First-principles data

r2SCAN ΔSCF on r2SCAN+rVV10 geometries run on clean amorphous InGaZnO4 surface, surface Zn atom (bonded to 3 O, and to Cl of the adsorbate; 1.7 Å below the adsorbate-free surface's top heavy atom) beside reacted SiHCl3 (split into Cl2HSi (on O and Zn) and Cl (on Ga)), θ = 0.86 nm⁻² (remark: its lab check passed, but had no case like this; one small patch, and a learned potential made the glass; its calibration, in a metal, may not carry over; other products may be lower) finished: Zn 2p3/2 BE (vs. E_vac of the adsorbate-free surface, one-point calibration to experiment) = 1027.63 eV